We ran r2SCAN molecular dynamics on the recoil ejection of F from the surface of Cl/Si(111) (initially one Cl atop each surface Si) with 0.9 × 10¹⁴ cm⁻² of the Cl replaced by F (individual trajectory of fluorine recoiling perpendicularly outward from 0.46 Å below the slab's highest atom, initial kinetic energy 6.7 eV, 1 F–Si bond to the surface, 0 K, 1.15 nm² cell) and found that its magnetization integrated over the atomic spheres of the F at 6.87 fs is 0.00 μB, its magnetization integrated over the atomic spheres of the F at 15.3 fs is 0.00 μB, its magnetization integrated over the atomic spheres of the F at 24.22 fs is 0.00 μB, its magnetization integrated over the atomic spheres of the F at 37.98 fs is 0.48 μB, its magnetization integrated over the atomic spheres of the F at 55.1 fs is 0.53 μB and its magnetization integrated over the atomic spheres of the F at 71.22 fs is 0.56 μB.